{"formula": "bare Mo(110)", "case": "butyltrihydroxysilane adsorbed, 1.12 nm² cell", "xc": "r2SCAN+rVV10", "E_ads of the molecule (negative = bound) [eV]": -2.02}